Calculated properties

[r²SCAN] yttrium gallium selenide Y2GaSe (space group Cmcm), (010) facet: work function = 3.10 eV
[PBEsol] NbPt (space group Pmma): volume = 15.9 Å³ per atom